Computed values

crystal  space group  case  theory  remark  defect-induced change in the 1s binding energy of one carbon atom 1.0 Å from the center of the defect (initial-state model, relative to the perfect crystal) [eV]  defect-induced change in the 1s binding energy of one carbon atom 1.4 Å from the center of the defect (initial-state model, relative to the perfect crystal) [eV]  defect-induced change in the 1s binding energy of one carbon atom 2.0 Å from the center of the defect (initial-state model, relative to the perfect crystal) [eV]  initial-state C 1s core-level binding-energy shift relative to the perfect crystal, averaged over 2 atoms 2.2 Å from the defect center [eV]  defect-induced change in the 1s binding energy of one carbon atom 3.0 Å from the center of the defect (initial-state model, relative to the perfect crystal) [eV]  initial-state C 1s core-level binding-energy shift relative to the perfect crystal, averaged over 2 atoms 3.5 Å from the defect center [eV]
4H-SiC  P63mc  Al on Si's site next to interstitial C, 4H polytype, charge +3, on the Si site with 4 C at 1.88 to 1.89 Å  r²SCAN  such values missed their lab check  4.99  3.27  3.30  0.53  2.19  1.10